When Ni2SiO4 (Fd-3m) is calculated with r²SCAN+U+rVV10, the mass density is 5.36 g/cc and the energy above the convex hull of competing phases is -17 meV/atom. Experiment gives it a density of 5.348 g/cm³ (γ (spinel), 296 K, X-ray diffraction).
We ran r2SCAN meta-GGA on Co2Ni3Zn2Ga2Ge2 (Immm) and found that its atomic volume is 12.7 Å3/atom.